We ran r2SCAN on the 189Os Mössbauer spectrum of Li5O6Os (space group C2/m, No. 12) and found that its e²qQ for Os is 8.66 mm/s, its electric field gradient V_zz at Os is 12.2 ×10²¹ V/m² and its EFG asymmetry (Os) is 0.01.
We ran r2SCAN on the 189Os Mössbauer spectrum of AlCa2O6Os (space group P21/c, No. 14) and found that its e²qQ for Os is -1.29 mm/s, its electric field gradient V_zz at Os is -1.81 ×10²¹ V/m² and its EFG asymmetry (Os) is 0.44.
When the 189Os Mössbauer spectrum of Nb2OsPtSn2 (space group I-42d) is calculated with r2SCAN, the e²qQ for Os is 1.72 mm/s, the electric field gradient V_zz at Os is 2.42 ×10²¹ V/m² and the EFG asymmetry (Os) is 0.00.
When the 189Os Mössbauer spectrum of Ta6VOs (space group I4/mmm) is calculated with r2SCAN, the e²qQ for Os is -1.32 mm/s, the electric field gradient V_zz at Os is -1.86 ×10²¹ V/m² and the EFG asymmetry (Os) is 0.00.